DFT results

hexagonal ordered Zr0.5Ti0.5B2 (P6/mmm), (11-20) face, 6.2 Å thick film
functional: r2SCAN
near-Fermi-level density of states (DOS, window half-width ≈ 0.2 eV): 0.391 states/eV per atom

orthorhombic Ti2AgAl3 (Cmmm)
functional: LDA
near-Fermi-level density of states (DOS, window half-width ≈ 0.2 eV): 0.507 states/eV per atom
isotropic shear modulus μ (Hill approximation): 70.22 GPa
Hill-averaged Young's modulus: 177.8 GPa
ν_VRH: 0.266
longitudinal wave velocity of the polycrystalline aggregate: 6.541 km s⁻¹
polycrystalline transverse sound velocity: 3.693 km s⁻¹